According to r²SCAN, KZnPd₂F₈ (space group #2) has a magnetisation μ_0M of 0.066 T.